Calculated properties

Rb₃MnH₅ (rubidium manganese hydride) (I4/mcm), (100) slab, terminated by Rb over 2 H
functional: r2SCAN
μ_loc (topmost Mn atoms): 3.43 μB

double perovskite Ba₂CoMoO₆, (100) slab, terminated by half a plane of Ba over O
functional: r²SCAN+U
μ_loc (topmost Co atoms): 2.53 μB

groatite (CaH₂Mn₂NaO₁₂P₃), (101̄) slab, terminated by O (out of MnPO₂) over O, MnPO (out of MnPO₂) and O
functional: r²SCAN+U
μ_loc (topmost Mn atoms): 4.04 μB

FFeO₃Te (P2₁/c), (001) slab, terminated by O over Te
functional: r²SCAN+U
μ_loc (topmost Fe atoms): 3.96 μB

CuSb₂F₁₂ (copper(II) hexafluoroantimonate) (P1̄), (001) slab, terminated by F over F and SbF
functional: r²SCAN+rVV10
μ_loc (topmost Cu atoms): 0.80 μB

Sb₂SiV₄ (I4/mcm), (110) slab, terminated by half a plane of Sb over 2 V
functional: r2SCAN
μ_loc (topmost V atoms): 1.43 μB

MnNOSi (Pca2₁), (100) slab, terminated by Mn over Si
functional: r2SCAN
μ_loc (topmost Mn atoms): 3.53 μB

α-MnMoO4-type chromium orthovanadate, (010) slab, terminated by 2 O (out of 6 O) over Cr, half a plane of V, 4 O (out of 6 O) and Cr₂V₂O₄
functional: r²SCAN+U
μ_loc (topmost Cr atoms): 2.21 μB

NiAs-type nickel(II) telluride (P6₃/mmc), (101̄1) slab, terminated by half a plane of Ni over Te
functional: r2SCAN
μ_loc (topmost Ni atoms): 0.03 μB

stannite-type CFTSe, (001) slab, terminated by half a plane of Cu over 2 Se
functional: r2SCAN
μ_loc (topmost Fe atoms): 3.33 μB

copper(II) molybdate-III, (111) slab, terminated by 2 O over O
functional: r2SCAN
μ_loc (topmost Cu atoms): 0.65 μB

GaCrTaO₆ (gallium chromium tantalum oxide) (P4₂nm), (100) slab, terminated by 3 O over GaCrTa
functional: r2SCAN
μ_loc (topmost Cr atoms): 0.82 μB

Rb4CuSi2O7 (P-1), (10-1) surface, ending in Rb over Rb and 2 O
functional: r2SCAN
μ_loc (topmost Cu atoms): 0.61 μB

Cs₃Nb₂Cl₉ (cesium niobium chloride) (P6₃/mmc), (101̄1) slab, terminated by Cl over Cs
functional: r²SCAN+rVV10
μ_loc (topmost Nb atoms): 0.49 μB

Mo₄Co₂C (molybdenum cobalt carbide) (Fd3̄m), (100) slab, terminated by half a plane of Mo over Mo
functional: r2SCAN
μ_loc (topmost Co atoms): 1.35 μB

U₂Ir₂Sn intermetallic (P4/mbm), (100) slab, terminated by half a plane of Sn over Ir
functional: r2SCAN
μ_loc (topmost U atoms): 1.94 μB

CeNiGa₆ intermetallic (P4/mmm), (102) slab, terminated by Ga over 2 Ga
functional: r2SCAN
μ_loc (topmost Ce atoms): 0.96 μB

K₂CuF₄ (potassium tetrafluorocuprate(II)) (Cmce), (100) slab, terminated by F over K
functional: r2SCAN
μ_loc (topmost Cu atoms): 0.76 μB

Ba2Ir3O10 (C2/m), (100) surface, ending in half a plane of O over O
functional: r2SCAN
μ_loc (topmost O atoms): 0.45 μB
μ_loc (topmost Ir atoms): 0.73 μB

PuIn₃ intermetallic (Pm3̄m), (111) slab, terminated by PuIn₃ over PuIn₃
functional: r2SCAN
μ_loc (topmost Pu atoms): 5.36 μB

YCr₂Si₂ (yttrium chromium silicide) (I4/mmm), (001) slab, terminated by half a plane of Y over Si
functional: r2SCAN
μ_loc (topmost Cr atoms): 2.92 μB

MnNiO₈Se₂ (P3̄m1), (0001) slab, terminated by O over half a plane of Mn and Se
functional: r²SCAN+U
μ_loc (topmost Mn atoms): 4.06 μB
μ_loc (topmost Ni atoms): 1.72 μB

RbMnCl3 (Pm-3m), (210) surface, ending in half a plane of RbCl over MnCl2
functional: r²SCAN+U
μ_loc (topmost Mn atoms): 4.25 μB

YbOs₂Si₂ (ytterbium osmium silicide) (I4/mmm), (001) slab, terminated by half a plane of Yb over Si
functional: r2SCAN
μ_loc (topmost Yb atoms): 0.18 μB

Ba4CoNbO8 (Cmmm), (110) surface, ending in half a plane of Co over BaO
functional: r²SCAN+U
μ_loc (topmost Co atoms): 2.62 μB

Ba₃Sc₂O₇ (barium scandium oxide) (I4/mmm), (103) slab, terminated by half a plane of Ba over O
functional: r2SCAN
μ_loc (topmost O atoms): 0.85 μB

MgTiCo₄ intermetallic (F4̄3m), (110) slab, terminated by half a plane of Co over MgTiCo₂
functional: r2SCAN
μ_loc (topmost Co atoms): 2.03 μB
μ_loc (topmost Ti atoms): 0.92 μB

D019 Co₃Mo, (0001) slab, terminated by Co3Mo over Co3Mo
functional: r2SCAN
μ_loc (topmost Co atoms): 1.54 μB

C₂₄H₃₂CuN₄O₆ (P1̄), (111) slab, terminated by H over half a plane of H, C (out of CH), C (out of CH), H, half a plane of C, C, H, H (out of CH), H (out of CH), C, CO, half a plane of H and C₂H₃ON
functional: r²SCAN+rVV10
μ_loc (topmost Cu atoms): 0.66 μB

MnRu₆Si₅ (manganese ruthenium silicide) (Cmmm), (100) slab, terminated by MnRu₆Si₅ over MnRu₆Si₅
functional: r2SCAN
μ_loc (topmost Mn atoms): 3.98 μB

Co3Ge4 (C2/m), (010) surface, ending in Co3Ge4 over Co3Ge4
functional: r2SCAN
μ_loc (topmost Co atoms): 1.45 μB

B₂CCo₂Tm (I4/mmm), (112) slab, terminated by B over TmCo₂C
functional: r2SCAN
remark: 4f moments left out
μ_loc (topmost Co atoms): 1.40 μB